When K6PdTe2 (P-62m) is calculated with r2SCAN+rVV10, the net spin moment is 0.00 Bohr magnetons per atom.
We ran r2SCAN+rVV10 on Rb3VO2S2 (Fmm2, #42) and found that its net spin moment is 0.00 Bohr magnetons per atom.
When CaPbI4 (Pmma, #51) is calculated with optB86b-vdW, the net spin moment is 0.00 Bohr magnetons per atom.
When MgRh2Al (Fm-3m, #225) is calculated with PBEsol, the net spin moment is 0.00 Bohr magnetons per atom.